a-Si3N4 surface bearing 4.3 NH2 groups and 4.3 NH groups per nm², Mo(CO)6 adsorbed on a full inhibitor layer of butyltrihydroxysilane (bound by Si(nBu)(OH)3 + NH2* → SiC4H11O3* + NH3; 3.4 per nm²), less one molecule per cell,, supercell area of 1.16 nm² / transition-state theory on ωB97M-V//r2SCAN+rVV10 (remark: not checked against measurements; one patch of a glass that a learned potential made; the reference layer relaxed to a lower form; the slab has a lower form; with estimated vibrations) / Arrhenius activation energy for molecular desorption (250 °C) 0.77 eV / log10 of the first-order rate constant for molecular desorption in s⁻¹ at 150 °C 7.2 / log10 of the first-order rate constant for molecular desorption in s⁻¹ at 250 °C 9.0 / log10 of the first-order rate constant for molecular desorption in s⁻¹ at 350 °C 10.2
a-SiO2 (4.1 OH/nm²), C6H6 adsorbed, supercell area of 1.45 nm² / transition-state theory on optB88-vdW//r2SCAN+rVV10 (remark: not checked against measurements; one patch of a glass that a learned potential made; the slab has a lower form) / Arrhenius activation energy for molecular desorption (250 °C) 0.73 eV / log10 of the first-order rate constant for molecular desorption in s⁻¹ at 150 °C 6.3 / log10 of the first-order rate constant for molecular desorption in s⁻¹ at 250 °C 8.0 / log10 of the first-order rate constant for molecular desorption in s⁻¹ at 350 °C 9.1 / log10 of the first-order rate constant for molecular desorption in s⁻¹ at 450 °C 9.9
bare W(110), (cyclopentadienyl)tris(dimethylamido)hafnium adsorbed on a full inhibitor layer of benzaldehyde (bound by benzaldehyde → C7H5O* + ½ H2; 2.0 per nm²), 1.48 nm² cell / transition-state theory on optB88-vdW//r2SCAN+rVV10 (remark: not checked against measurements; with estimated vibrations) / Arrhenius activation energy for molecular desorption (250 °C) 0.90 eV / log10 of the first-order rate constant for molecular desorption in s⁻¹ at 150 °C 8.3 / log10 of the first-order rate constant for molecular desorption in s⁻¹ at 250 °C 10.4 / log10 of the first-order rate constant for molecular desorption in s⁻¹ at 350 °C 11.8
bare ruthenium(0001), HfCl4 adsorbed on a full inhibitor layer of C6H6 (bound by C6H6 → C6H6*; 2.5 per nm²), less one molecule per cell,, supercell area of 1.57 nm² / transition-state theory on optB88-vdW//r2SCAN+rVV10 (remark: not checked against measurements; the inhibitors move aside, over an unknown barrier; with estimated vibrations) / Arrhenius activation energy for molecular desorption (250 °C) 2.27 eV / log10 of the first-order rate constant for molecular desorption in s⁻¹ at 150 °C -10.1 / log10 of the first-order rate constant for molecular desorption in s⁻¹ at 250 °C -4.9 / log10 of the first-order rate constant for molecular desorption in s⁻¹ at 350 °C -1.4